Calculated properties

Zr4LiCu in Cmmm / MACE-MPA-0 (machine-learned potential) (remark: without LO-TO splitting) / top optical phonon 390 cm-1
PdSnTe in F-43m / HSE06 (remark: without LO-TO splitting) / top optical phonon 104 cm-1
La3AuCu2 in P4/mmm / HSE06 (remark: without LO-TO splitting) / top optical phonon 112 cm-1
copper germanium sulfide (Cu2GeS3) in Imm2, uniaxial [010] strain of -1.5% / HSE06 (remark: without LO-TO splitting) / top optical phonon 429 cm-1